Computed values

Task: estimate the LDA result for MgO₂Zn(010) surface (space group No. 8) (t_film = 6.5 Å).
Answer: E_surf 1.4 J m-2

Q: What does SCAN give for TaWO4 (space group Cmmm)?
A: The DOS near EF (about ±0.4 eV) is 0.401 states/eV per atom.

Task: estimate the PBE+D3(BJ) result for titanium-site tin (site 2 of 2) in LiS₆Ti₃ (space group No. 164) (1 of 9 replaced).
Answer: cell parameter a 3.431 Å, c 17.08 Å, average distance from the dopant site to its 6 nearest neighbors 2.575 Å and relative change in mean atomic volume 3.677 %

Q: What does PET-OMat-S (machine-learned potential) give for As₂In₅P₃ (space group No. 160)?
A: The lowest Γ-point phonon frequency excluding acoustic modes (imaginary reported as negative) is 33.95 cm⁻¹.